{"compound": "rhombohedral Sc2C(11-20)", "space_group": "R-3m, No. 166", "system": "thickness t = 13.2 Å", "method": "HISS", "density of states within about 0.2 eV of the Fermi level [states/eV per atom]": 0.376}
{"compound": "rhombohedral RbErO2(11-20)", "space_group": "R-3m, No. 166", "system": "thickness t = 3.4 Å", "method": "MACE-MPA-0+D3(BJ) (machine-learned potential)", "surface energy [J/m²]": 0.93}
{"compound": "rhombohedral BaBiSbB2O7", "space_group": "R3, No. 146", "method": "HSE06", "remark": "doubtful: the cell and its end members may not have kept one structure", "energy of mixing from BaSb2B2O7 and BaBi2B2O7 in the R32 structure [meV/atom]": 0.355}
{"compound": "monoclinic CsKAgSb", "space_group": "P21/m, No. 11", "method": "HSE06", "calculated widest gap near the Fermi level [eV]": 1.613, "calculated gap between filled and empty levels [eV]": 1.613}
{"compound": "tetragonal Ti5In2Sn(100)", "space_group": "I4/mmm, No. 139", "system": "thickness t = 4.1 Å", "method": "LDA", "density of states within about 0.2 eV of the Fermi level [states/eV per atom]": 1.605}
{"compound": "triclinic ZnIn2VO6", "space_group": "P1, No. 1", "system": "neutral In vacancy (Vac_In) (site 1 of 2), 30-atom supercell, elemental reference states", "method": "r²SCAN+D3(BJ)-ATM", "defect formation energy [eV]": 2.82}
{"compound": "tetragonal CoPdP", "space_group": "P4/nmm, No. 129", "method": "r²SCAN+rVV10", "density of states within about 0.4 eV of the Fermi level [states/eV per atom]": 0.279}
{"compound": "rhombohedral YPdAu4", "space_group": "R3m, No. 160", "method": "r2SCAN", "energy of formation [eV per atom]": -0.57}
{"compound": "tetragonal Ti2NbMn3", "space_group": "P4/mmm, No. 123", "system": "neutral Ti vacancy (V_Ti), 24-atom supercell", "method": "r2SCAN", "remark": "doubtful", "mean outward shift of the defect site's first shell of neighbours [Å]": -0.013, "largest shift of a host atom [Å]": 0.049}
{"compound": "wolframite NiWO4", "system": "substitutional Na on the W site (Na_W), site fraction 1/4", "method": "PBEsol", "remark": "not the ground state", "substitution energy [eV]": 6.40}
{"compound": "La4SSe5", "space_group": "Immm", "method": "HSE06", "calculated smallest direct gap [eV]": 1.462}
{"compound": "tetragonal Co6Pd(100)", "space_group": "I4/mmm, No. 139", "system": "thickness t = 5.1 Å", "method": "vdW-DF", "remark": "doubtful: it includes the strain energy of another functional's geometry", "surface energy [J/m²]": 2.12}